Simulation summary

According to r2SCAN+rVV10//rev-vdW-DF2, Hf(CH3)* → Hf(CH2)* + H* on Hf/N-terminated HfN(100) (remark: this method puts whole depositions too far uphill) has a reaction energy E_rxn, non-interacting separate adsorbates of -0.21 eV.
According to DD-RSH-CAM, a strontium substitutional on magnesium in cubic ordered Mg0.125Zn0.875Se (#216) (an ordered alloy) has a distance between Sr and its nearest neighbor Se in the +2 charge state of 2.86 Å, an off-centre displacement of the Sr atom at charge +2 of 1.78 Å, a distance between Sr and its nearest neighbor Se in the 0 charge state of 2.83 Å and an off-centre displacement of the Sr atom at charge 0 of 0.04 Å.
At the RPBE-D3//r2SCAN+rVV10 level, Hf(NEtMe)4 adsorbed on bare hexagonal La2O3(0001) (coverage 0.83 per nm², intact) (remark: not checked against measurements) shows a ΔE_ads (negative means binding) of -2.11 eV.
According to rev-vdW-DF2, a bilayer of SnSSe (S-Sn-Se from the bottom) in AbC AbC stacking (sites lettered from the bottom, anions in capitals) (remark: not checked against measurements; sensitive to the choice of valence shells) has a perpendicular distance between facing atomic planes of neighbouring layers of 2.907 Å.
According to LAK with a full core hole on r2SCAN geometries, an O atom (neighbours Zn at 1.98 Å (which has 5 O), In at 2.07 Å (6 O), In at 2.15 Å (7 O), In at 2.28 Å (6 O)) in amorphous 2:1:1 indium-gallium-zinc oxide (defect-free, quenched sample 8, 1 eV broadening, energy scale calibrated to ZnO's measured peak) (remark: not checked against measurements; a learned potential made the glass) has a σ_peak (O K-edge absorption, 1st of 2 peaks) of 1.15 Mb and a σ_peak (O K-edge, 2nd of 2 peaks) of 0.79 Mb.
According to r2SCAN, cubic CoSi2 (cobalt disilicide) (#225) (fluorite-type structure, in shear on (111) along [1-10], other stresses relaxed) has an effective elastic constant of the slowest sound wave at shear strain γ = 7% of 37.2 GPa and an effective elastic constant of the slowest sound wave at shear strain γ = 10.5% of 24.6 GPa.
According to RPBE//rev-vdW-DF2, MoOBr adsorbed on Si-terminated Mo5Si3(110) (remark: the same calculation in rev-vdW-DF2 missed its lab check on binding energies) has an adsorption free energy in the harmonic approximation at 200 °C and 10 Pa of -2.13 eV, an adsorption free energy in the harmonic approximation at 300 °C and 10 Pa of -1.82 eV and an adsorption free energy in the harmonic approximation at 400 °C and 10 Pa of -1.52 eV.
At the HSE06 level, a tantalum substitutional on hafnium adjacent to a gallium substitutional on hafnium in ordered Hf0.5Zr0.5O2 (#7) (polar orthorhombic phase, Hf and Zr in alternate (001) planes, charge -1, spin 1/2, about C1 symmetry, nucleus: Hf with 7 O at 2.04 to 2.26 Å, 3.77 Å from the atom with the most spin) (remark: hardly checked against measurements for such a metal; the isotropic part lacks core polarization) shows an isotropic hyperfine coupling constant of ¹⁷⁷Hf of 2.49 MHz and an axial part (A∥ − A_iso)/2 of the ¹⁷⁷Hf hyperfine tensor of 0.39 MHz.